Computed values

1. Si_C substitutional defect near the nitrided SiO2/4H-SiC(11-20) interface, 6.8 Å into the 4H-SiC from interface 2, at a site bonded to 4 Si: DFT-HSE06 (remark: one site in one model; one charge is only metastable; this method missed its lab check) transition level above valence band of 4H-SiC (+2/+1) -0.12 eV, transition level below conduction band of 4H-SiC (+2/+1) 3.26 eV, transition level above valence band of amorphous SiO2 (+2/+1) 2.47 eV, transition level below conduction band of amorphous SiO2 (+2/+1) 5.00 eV